First-principles data

| compound | symmetry | system | functional | remark | result |
|---|---|---|---|---|---|
| beta-Ga2O3 | C2/m | Rh on Ga's site, charge +2, spin 1, on the Ga site with 6 O at a mean 2.00 Å, about Cs symmetry, nucleus: O with 3 Ga at 1.93 to 2.18 Å and 1 Rh at 1.94 Å, 1.94 Å from the atom with the most spin | HSE06 | - | ¹⁷O hyperfine coupling (A_xx + A_yy + A_zz)/3 -2.23 MHz; anisotropic ¹⁷O hyperfine coupling constant b (A∥ = a + 2b) 3.83 MHz; electric quadrupole interaction constant eQV_zz/h of O-17 -4.47 MHz; EFG asymmetry (V_xx − V_yy)/V_zz 0.63; Voronoi spin population of the atom 0.062 electrons; net s-electron spin within the atom's projector augmented-wave sphere 0.001 electrons |
| monoclinic ZrO2 | P21/c | vanadium (V, which isn't a vacancy) on Zr's site, charge -2, spin 3/2, about C1 symmetry, nucleus: O with 2 Zr at 1.97 to 2.09 Å and 1 V at 2.05 Å, 2.05 Å from the atom with the most spin | HSE06 | - | ¹⁷O hyperfine coupling (A_xx + A_yy + A_zz)/3 3.13 MHz; anisotropic ¹⁷O hyperfine coupling constant b (A∥ = a + 2b) -0.67 MHz; electric quadrupole interaction constant eQV_zz/h of O-17 0.34 MHz; EFG asymmetry (V_xx − V_yy)/V_zz 0.69; Voronoi spin population of the atom 0.038 electrons; net s-electron spin within the atom's projector augmented-wave sphere -0.001 electrons |
| hexagonal La2O3 | P-3m1 | Ge on La's site next to Ge on La's site, charge +1, spin 1/2, about C1 symmetry, nucleus: O with 1 Ge at 1.80 Å and 3 La at 2.52 to 2.72 Å, 1.8 Å from the atom with the most spin, mean of 2 alike | HSE06 | this charge is never the stable one | ¹⁷O hyperfine coupling (A_xx + A_yy + A_zz)/3 -40.6 MHz; anisotropic ¹⁷O hyperfine coupling constant b (A∥ = a + 2b) -16.6 MHz; electric quadrupole interaction constant eQV_zz/h of O-17 -5.20 MHz; EFG asymmetry (V_xx − V_yy)/V_zz 0.17; Voronoi spin population of the atom 0.096 electrons; net s-electron spin within the atom's projector augmented-wave sphere 0.005 electrons |
| ferroelectric orthorhombic hafnium dioxide | - | (Al(Hf) + Al(Hf)) complex, charge -1, spin 1/2, about C1 symmetry, nucleus: O with 1 Al at 1.87 Å and 2 Hf at 2.15 to 2.26 Å, 2.85 Å from the atom with the most spin | HSE06 | this charge is never the stable one; the electron may be partly the host's own | ¹⁷O hyperfine coupling (A_xx + A_yy + A_zz)/3 -6.20 MHz; anisotropic ¹⁷O hyperfine coupling constant b (A∥ = a + 2b) -5.47 MHz; electric quadrupole interaction constant eQV_zz/h of O-17 2.74 MHz; EFG asymmetry (V_xx − V_yy)/V_zz 0.83; Voronoi spin population of the atom 0.030 electrons; net s-electron spin within the atom's projector augmented-wave sphere 0.001 electrons |
| sapphire (aluminium oxide) | - | (Si(Al) + Y(Al)) complex, charge 0, spin 1/2, about C3 symmetry, nucleus: O with 4 Al at 1.86 to 2.00 Å, 4.91 Å from the atom with the most spin, mean of 3 alike | DD-PBE0 on HSE06 geometries | this charge is never the stable one | ¹⁷O hyperfine coupling (A_xx + A_yy + A_zz)/3 -2.85 MHz; anisotropic ¹⁷O hyperfine coupling constant b (A∥ = a + 2b) -0.53 MHz; electric quadrupole interaction constant eQV_zz/h of O-17 2.90 MHz; Voronoi spin population of the atom 0.003 electrons |
| HfZrO4 | Pc | Si on Hf's site next to Si on Hf's site, polar orthorhombic phase, Hf and Zr in alternate (001) planes, charge +1, spin 1/2, about C1 symmetry, nucleus: O with 1 Si at 1.81 Å and 2 Zr at 2.33 to 2.66 Å, with the most spin | r2SCAN on HSE06 geometries | a lower, rearranged state exists; in a test radical the isotropic part was over 25% off the all-electron value | ¹⁷O hyperfine coupling (A_xx + A_yy + A_zz)/3 -88.7 MHz; anisotropic ¹⁷O hyperfine coupling constant b (A∥ = a + 2b) -106 MHz |
| cubic yttrium(III) oxide | #206 | (Al(Y) + Ge(Y)) complex, charge 0, spin 1/2, on the Y site with 6 O at a mean 2.28 Å and the Y site with 6 O at a mean 2.28 Å, about C1 symmetry, nucleus: O with 3 Y at 2.16 to 2.23 Å, 2.63 Å from the atom with the most spin | DD-PBE0 on HSE06 geometries | this charge is never the stable one | ¹⁷O hyperfine coupling (A_xx + A_yy + A_zz)/3 -41.1 MHz; anisotropic ¹⁷O hyperfine coupling constant b (A∥ = a + 2b) -9.68 MHz; electric quadrupole interaction constant eQV_zz/h of O-17 -1.91 MHz; Voronoi spin population of the atom 0.074 electrons |
| rutile germanium oxide | #136 | Tc(Ge) defect, charge +1, spin 1, about C2h symmetry, nucleus: O with 2 Ge at 1.88 to 1.92 Å and 1 Tc at 1.94 Å, 1.94 Å from the atom with the most spin, mean of 2 alike | DD-PBE0 on HSE06 geometries | the ground state is unsure | ¹⁷O hyperfine coupling (A_xx + A_yy + A_zz)/3 -2.13 MHz; anisotropic ¹⁷O hyperfine coupling constant b (A∥ = a + 2b) -5.62 MHz; electric quadrupole interaction constant eQV_zz/h of O-17 6.22 MHz; Voronoi spin population of the atom 0.098 electrons |